First-principles data

Compound; Space group; System; Functional; Angle of the motion from a ⟨111⟩ direction (for the defect's C with the longer distance to its nearest Si) [degrees]
diamond cubic Si; Fd-3m; interstitial C next to interstitial C, charge -1, C2h symmetry, local vibrational mode: the 2nd highest of 5, shared by the defect's C and C; r2SCAN; 15